formula; space group; functional; elastic stiffness c33 [GPa]; elastic stiffness c44 [GPa]; νH
WTaS2Se2; #187; HSE06+D3(BJ); 92.93; 22.37; 0.233